Calculated properties

Formula, Space group, Case, Functional, Remark, Result
TiN(111) with θ(O) = 1 at the next N sites and θ(H) = 1/3 on top of the O, -, "reaction O-H* + SiMe2(NMe2)2 → O-SiMe2(NMe2)* + HNMe2 (SiMe2(NMe2)2 = bis(dimethylamino)dimethylsilane), 0.93 nm² of surface per supercell", RPBE//r2SCAN+rVV10, not checked against measurements, reaction energy (from the separated reactants to the separated products) 0.00 eV
TaN, P-6m2, "Ti impurity, chemical potentials bounded by the elemental phases or spontaneous vacancy formation, competing compounds not considered", DFT-r2SCAN, this method missed its lab check; this route is in doubt, "equilibrium activation energy of diffusion by Ta vacancies, from its most stable site (Ta-rich) 7.19 eV; equilibrium activation energy of diffusion by Ta vacancies, from its most stable site (N-rich) 4.54 eV"
transition state for H penetration into the Al-terminated Al3Ta(110) surface, -, "the most weakly bound atom of an adsorbed layer of 10.0 H atoms/nm² (7 per cell), with the others left on the surface, between its most stable site up to 2.15 Å deep and that 2.15 to 5 Å deep", rev-vdW-DF2, -, height of H above the clean surface's top atoms -3.89 Å; distance from H to the nearest Al 1.65 Å; distance from H to the nearest other H of the layer 4.82 Å; Bader charge of H -0.91 e
MIM capacitor stack with an amorphous ZrO2 dielectric and Pt(111) electrodes, -, at interface 1, DFT-r2SCAN, one small model of the interface; the same calculation in HSE06 failed its lab check on electron barriers, hole barrier from the Fermi level to the oxide's VBM 1.58 eV